Computed values

Calculations on PbWO5 (space group Pm) with PBEsol yield an electron effective mass of 0.58 m_e.